Simulation summary

Crystal	Symmetry	System	Functional	Remark	Result
Ba6Ga2O	P2_1/c	La-on-Ba substitution (site 1 of 3), 1 in 24	DFT-HSE06	-	electronic DOS in a window of about ±0.4 eV centered on the Fermi energy 0.749 states/eV per atom
IrPt3Sb8	R-3	-	DFT-HSE06	doubtful	electronic DOS in a window of about ±0.4 eV centered on the Fermi energy 0.347 states/eV per atom
Zr2TiMoC4	R3m	-	OFR2	-	electronic DOS in a window of about ±0.4 eV centered on the Fermi energy 0.284 states/eV per atom
L10 CoPt	-	Bi-on-Pt substitution, 1 in 16	optPBE-vdW	-	electronic DOS in a window of about ±0.4 eV centered on the Fermi energy 1.244 states/eV per atom; spin polarisation near the Fermi level -63.64 %; total spin moment per cell 34.88 Bohr magnetons; largest local magnetic moment (spin contribution) 1.893 Bohr magnetons
TiNb2Pt	P42/mmc	-	GAM	-	electronic DOS in a window of about ±0.4 eV centered on the Fermi energy 0.969 states/eV per atom
Mo3Ir	Pm-3n	-	DFT-PBEsol	-	electronic DOS in a window of about ±0.4 eV centered on the Fermi energy 1.071 states/eV per atom
CaMgIn	P31m	neutral Ca-on-Mg antisite, 27-atom cell	DFT (LDA)	-	electronic DOS in a window of about ±0.4 eV centered on the Fermi energy 0.612 states/eV per atom
SrAg2Al2	P4/nmm	-	DFT-r2SCAN	-	electronic DOS in a window of about ±0.4 eV centered on the Fermi energy 0.498 states/eV per atom